Formula & Symmetry & Functional & Result \\
\hline
hexagonal lanthanum gallium silicide (La$_{2}$Ga$_{3}$Si) & P$\bar{6}$m2 & r²SCAN & plasma energy ħω_p 3.80 eV; √⟨v_F²⟩ 5.79 ×10⁵ m/s; λ × ρ$_{0}$ 20.2 ×10⁻¹⁶ Ω m²; minimum plasma frequency 3.11 eV; largest principal plasma frequency 4.11 eV; resistivity × MFP along the best axis 17.7 ×10⁻¹⁶ Ω m² \\
Sr3Cr2O6 & I4/mmm & HSE & computed band-gap energy 1.29 eV \\
orthorhombic iridium silicide (Ir$_{3}$Si$_{4}$) & Pnma & r²SCAN & stiffness coefficient c$_{11}$ 434 GPa; stiffness coefficient c$_{12}$ 125 GPa; stiffness coefficient c$_{13}$ 124 GPa; stiffness coefficient c$_{22}$ 356 GPa; stiffness coefficient c$_{23}$ 158 GPa; stiffness coefficient c$_{33}$ 349 GPa \\
cubic chromium manganese iron antimonide (CrMnFeSb) & F$\bar{4}$3m & r²SCAN & Cr atomic magnetic moment μ(Cr) -3.10 μ_B; Mn atomic magnetic moment μ(Mn) 3.64 μ_B; Fe atomic magnetic moment μ(Fe) 1.66 μ_B; Sb atomic magnetic moment μ(Sb) 0.05 μ_B \\
orthorhombic SrMg$_{5}$In$_{7}$ intermetallic & Imm2 & r²SCAN & plasma energy ħω_p 5.12 eV; √⟨v_F²⟩ 8.49 ×10⁵ m/s; λ × ρ$_{0}$ 16.7 ×10⁻¹⁶ Ω m²; minimum plasma frequency 4.92 eV; largest principal plasma frequency 5.35 eV; resistivity × MFP along the best axis 15.3 ×10⁻¹⁶ Ω m² \\
monoclinic silver copper fluoride (AgCuF$_{3}$) & C2/c & r2SCAN+U & Ag-site V$_{zz}$ -3.72 ×10²¹ V/m²; EFG asymmetry (Ag) 0.67; Cu-site V$_{zz}$ -22.3 ×10²¹ V/m²; EFG asymmetry (Cu) 0.58; Cu quadrupolar coupling constant C$_{Q}$ (absolute value) 119 MHz; maximum copper nuclear quadrupole resonance (NQR) frequency 62.5 MHz \\
hexagonal SrAgGa intermetallic & P$\bar{6}$m2 & r²SCAN & ε$_{2}$^inter(0.5 eV) 31; ε$_{2}$^inter(0.75 eV) 11; ε$_{2}$^inter(1 eV) 17; ε$_{2}$^inter(1.25 eV) 30; ε$_{2}$^inter(1.5 eV) 16; ε$_{2}$^inter(2 eV) 6.6 \\
SrCaAu10 & Pmmm & r²SCAN & real part of the dielectric function at 633 nm -4.8; ε$_{2}$ at 633 nm 13 \\
hexagonal cesium chromium arsenide (Cs$_{6}$CrAs$_{4}$) & P6$_{3}$mc & r2SCAN+rVV10 & V/N 39.9 Å³/atom \\
LaPt2Al & P63/mmc & r²SCAN & real part of the dielectric function at 633 nm -3.5; ε$_{2}$ at 633 nm 11 \\
ScPd5Ge & P4/mmm & r²SCAN & Ge quadrupolar coupling constant C$_{Q}$ (absolute value) 0.431 MHz; maximum germanium nuclear quadrupole resonance (NQR) frequency 0.072 MHz \\
Pd3Pt & Cmmm & r²SCAN & mean Bader atomic volume of palladium 14.5 Å³; mean Bader atomic volume of platinum 16.6 Å³ \\